At the DFT (r2SCAN) level, the Li-Zn-Al compound LiZn2Al (P-6m2, No. 187) shows a V/N of 15.0 Å^3/atom.
According to DFT (r2SCAN), SrCaNF (F-43m, No. 216) has a V/N of 17.0 Å^3/atom.